Calculated properties

Calculations on YSe (space group R3m) with r²SCAN yield a decomposition energy ΔE_d (compound minus competing phases) of 10 meV atom⁻¹ and a total DOS at the Fermi energy of 0.21 per eV per atom.

With HSE, we obtain for Nb3As2Se5 (space group I4mm, tetragonal) a volume of 18.8 Å³ per atom.

With HSE, we obtain for MgMo3SeS3 (space group P-1, triclinic) a theoretical bandgap of 2.06 eV.

Calculations on RbAu3Te2 (space group P-3m1, trigonal) with r2SCAN+rVV10 yield a minimum optical vibrational frequency of 20 cm⁻¹, a highest phonon frequency at Γ with the non-analytical term correction of 207 cm⁻¹ and a frequency ω for in-phase motion of rubidium and its periodic copies of 60 cm⁻¹.

With HSE, we obtain for BaLa2O4 (space group Fd-3m, cubic) a theoretical bandgap of 4.84 eV.

With rev-vdW-DF2, we obtain for TlIClF (space group P21/m, monoclinic) a ΔH_f of -1.03 eV/atom.

With r²SCAN, we obtain for Ag2TaVO6 (space group R3, rhombohedral) a ΔH_f of -1.96 eV/atom.

Calculations on LiBiO2 (space group Pccm, orthorhombic) with r²SCAN yield a largest principal effective mass of holes of 5.62 m_e, a splitting between the top two valence bands at the VBM of 0.28 eV, a minimum CB to CB+1 separation ΔE_min around the CBM of 0.05 eV, a minimum energy spacing between the highest and second-highest valence bands near the band edge of 0.06 eV, an energy of the lowest opposite-spin conduction state above the conduction band minimum of 0.00 eV and a depth of the highest opposite-spin valence state below the valence band maximum of 0.00 eV.

Calculations on AgCdI3 (space group Cc) with HSE yield a theoretical bandgap of 2.92 eV.

With r²SCAN, we obtain for NaPbSCl (space group P4/mmm, tetragonal) a magnetization M of 0.00 Bohr magnetons per atom.

Calculations on Ba2PdTiO6 (space group Fm-3m, cubic) with r2SCAN with spin-orbit coupling yield a VB-edge spin splitting Δ_v from r2SCAN of 0.000 meV, a r2SCAN Rashba coefficient α_R at the valence band maximum of 0.00 eV Å, a spin splitting at the bottom of the conduction band with the r2SCAN meta-GGA of 0.000 meV, a CBM Rashba splitting parameter calculated with r²SCAN of 0.00 eV Å and a valley splitting at the valence band maximum (r2SCAN) of 0.000 meV.

Calculations on TiNb10Cu (space group P4/nmm, tetragonal) with r²SCAN yield a ΔH_f of -0.01 eV/atom.

With r2SCAN+rVV10, we obtain for Ca2AgPCl2 (space group P63/mmc) a theoretical Kane energy at the minimum direct band gap of 5.37 eV.

With r²SCAN, we obtain for Y2AsTe (space group R-3m) a r2SCAN square-wire resistivity ρ (w = 8 nm, T = 300 K) of 42.5 μΩ cm.

Calculations on RbI2Cl (space group R3m) with r2SCAN+rVV10 yield a largest principal effective mass of holes of 1.95 m_e, a splitting between the top two valence bands at the VBM of 0.93 eV, a minimum CB to CB+1 separation ΔE_min around the CBM of 3.29 eV, a minimum energy spacing between the highest and second-highest valence bands near the band edge of 0.24 eV, an energy of the lowest opposite-spin conduction state above the conduction band minimum of 0.00 eV and a depth of the highest opposite-spin valence state below the valence band maximum of 0.00 eV.

Calculations on Ba2SbF2 (space group I4/mmm, tetragonal) with r2SCAN+rVV10 yield a density of 5.35 g/cc, a decomposition energy ΔE_d (compound minus competing phases) of 32 meV atom⁻¹, an atomization energy per atom of 4.79 eV/atom and a total DOS at the Fermi energy of 0.20 per eV per atom.